Within r²SCAN molecular dynamics, the recoil ejection of Cl from the surface of hydroxylated monoclinic HfO2(001), with 7.6 bridging OH per nm², then modified (added HCl: 5.7 per nm²) (kick along the outward normal to the Cl atom, which has no covalent bonds to the surface and is outermost, 1.06 nm² cell at 0 K) (remark: not checked against measurements) is found to have a residual outward E_k of escaped Cl (est., E_recoil = 5.597 eV) of 0.16 eV and a residual outward E_k of escaped Cl (est., E_recoil = 8.035 eV) of 2.58 eV.